MACE-MPA-0 (machine-learned potential) gives As₅Mo₆P [No. 189] a formation energy from the elements of -0.28 eV per atom.

DFT-r2SCAN predicts that Ag₂Cs₃P₂Rb [No. 6] has a calculated minimum direct band gap of 1.251 eV.